[hybrid DFT (HSE06)] NiO6SeZn2 (C2/c): theoretical bandgap energy = 2.56 eV
[DFT (r2SCAN)] B2Co2Pr (I4/mmm): number of electrons in occupied 5d states per Pr atom = 2.1, praseodymium 5d band centre (filled states only, Fermi level at zero) = -2.84 eV, number of electrons in occupied 3d states per Co atom = 7.8, cobalt 3d band centre (filled states only, Fermi level at zero) = -2.36 eV, number of electrons in occupied 2p states per B atom = 2.5, boron 2p band centre (filled states only, Fermi level at zero) = -3.38 eV
[r2SCAN+rVV10] KSb2TlZn2 (P-3m1): average electron effective mass = 0.27 m₀
[r2SCAN+rVV10] AuNa3Te2 (R-3c): in-plane (ab) electron effective mass = 1.3 m₀, electron effective mass along the c axis = 0.12 m₀
[DFT (r2SCAN)] CuHf3 (P4/mmm): average volume of hafnium atoms by Bader partitioning = 19.7 Å3, average volume of copper atoms by Bader partitioning = 18.8 Å3
[DFT (r2SCAN)] calcium metagermanate (C2/c): enthalpy of formation = -2.50 eV per atom [observed: CaGeO3 (triclinic, P-1): formation enthalpy -1285.3 kJ/mol (298 K)]
[r2SCAN+rVV10] C14H28CoN2O16P4 (P-1): abs(C_Q) for Co = 105 MHz, highest zero-field quadrupole resonance frequency of the Co nuclei = 21.9 MHz
[DFT (r2SCAN)] Hf2MoZr (P4/mmm): density of states at the Fermi level with spin-orbit coupling = 1.50 per eV per atom
[DFT (r2SCAN)] AlIr4Si3Y2 (P-4m2): theoretical electronic band gap E_g with SOC included = 0.00 eV
[DFT (r2SCAN)] AuPtSc2 (Pmc21): Drude plasma energy ħΩ_p = 3.39 eV, square root of the mean-square Fermi velocity = 3.68 ×10⁵ m/s, ρλ = 16.5 ×10⁻¹⁶ Ω m², minimum plasma frequency = 2.80 eV, largest principal plasma frequency = 3.97 eV, electrical resistivity times electron mean free path (ρ·λ) for transport along the best axis = 12.2 ×10⁻¹⁶ Ω m²
[DFT (r2SCAN)] Ga2Pd9Pt (P4/mmm): V_zz(Ga) = -0.48 ×10²¹ V/m², Ga quadrupolar asymmetry parameter η_Q = 0.00, abs(C_Q) for Ga = 1.99 MHz, highest zero-field quadrupole resonance frequency of the Ga nuclei = 0.996 MHz
[DFT (r2SCAN)] Ca2IrGa3 (P63/mmc): shear modulus = 57.7 GPa, tensile modulus = 141 GPa, Poisson's ratio ν = 0.22, calculated density = 7.07 g/cm^3, K = 82.5 GPa, Ranganathan–Ostoja-Starzewski anisotropy index = 0.21
[DFT (r2SCAN)] CoPd2Te2 (Ibam) (remark: metallic, and in good metals electrons carry most of the heat): Pugh's ratio B/G = 2.45, v_l = 4.00 km s⁻¹, transverse acoustic velocity = 2.06 km s⁻¹, v_m = 2.31 km s⁻¹, Θ_D = 260 K, minimum lattice thermal conductivity = 0.65 W m-1 K-1
[DFT (r2SCAN)] Ni2S (C2/c): imaginary part of the interband dielectric function at 3 eV = 13, imaginary part of the interband dielectric function at 5 eV = 3.8
[r2SCAN+rVV10] ClS2TlZr (P21/m): number of electrons in occupied 6s states per Tl atom = 1.9, occupied Tl 6s band centre relative to the VBM = -3.90 eV, number of electrons in occupied 6p states per Tl atom = 0.8, number of electrons in occupied 4d states per Zr atom = 2.5, number of electrons in occupied 3p states per S atom = 4.6, occupied S 3p band centre relative to the VBM = -2.29 eV
[DFT (r2SCAN)] Al3Ca3Ga (C2/m): number of electrons in occupied 4s states per Ga atom = 1.2, gallium 4s band centre (filled states only, Fermi level at zero) = -6.63 eV, number of electrons in occupied 4p states per Ga atom = 2.7, gallium 4p band centre (filled states only, Fermi level at zero) = -2.58 eV, number of electrons in occupied 3p states per Al atom = 2.7, aluminum 3p band centre (filled states only, Fermi level at zero) = -1.87 eV
[DFT (r2SCAN)] Au5Ca12N2 (C2/m): Drude plasma energy ħΩ_p = 2.01 eV, square root of the mean-square Fermi velocity = 3.50 ×10⁵ m/s, ρλ = 44.7 ×10⁻¹⁶ Ω m², minimum plasma frequency = 1.54 eV, largest principal plasma frequency = 2.50 eV, electrical resistivity times electron mean free path (ρ·λ) for transport along the best axis = 30.0 ×10⁻¹⁶ Ω m²
[DFT (r2SCAN)] VMoRhIr (Pmmm): reflectivity for light of wavelength 450 nm = 65 %, reflectivity for light of wavelength 550 nm = 66 %, reflectivity for light of wavelength 633 nm = 64 %, reflectivity for light of wavelength 650 nm = 63 %
[r2SCAN+rVV10 shifted to the HSE06 gap] Br4S9V4 (P4/nmm): refractive index n (λ → ∞) = 2.49, high-frequency dielectric constant ε_∞ = 6.18, index of refraction at 589 nm = 2.73, optical anisotropy Δn in the long-wavelength limit = 0.410, Δn at 589 nm = 1.180, optical absorption edge at 1 μm⁻¹ (direct transitions only) = 1.77 eV
[DFT (r2SCAN)] ZrIr (P21/m): density of states at the Fermi level with spin-orbit coupling = 0.51 per eV per atom, cohesive energy including spin-orbit coupling = 6.92 eV per atom
[DFT (r2SCAN)] Cu4GaNi (C2/m): number of electrons in occupied 3d states per Ni atom = 9.0, nickel 3d band centre (filled states only, Fermi level at zero) = -1.62 eV, number of electrons in occupied 3d states per Cu atom = 9.7, copper 3d band centre (filled states only, Fermi level at zero) = -3.31 eV, number of electrons in occupied 4s states per Ga atom = 1.3, gallium 4s band centre (filled states only, Fermi level at zero) = -7.40 eV
[DFT (r2SCAN)] Ti4Sn2N (I4/mmm): Ti 3d partial density of states at the Fermi level per eV per Ti atom = 1.12, Sn 5s partial density of states at the Fermi level per eV per Sn atom = 0.015, Sn 5p partial density of states at the Fermi level per eV per Sn atom = 0.18, N 2p partial density of states at the Fermi level per eV per N atom = 0.094
[r2SCAN+U+rVV10] Br3Cl3TlW (Cm): magnitude of the W spin magnetic moment with spin-orbit coupling = 0.63 Bohr magnetons
[r2SCAN+rVV10] Np2Rb3S6Sc (C2/m): magnitude of the Np spin magnetic moment with spin-orbit coupling = 3.47 Bohr magnetons, total spin mag. moment incl. SO coupling = 7.73 μB per formula unit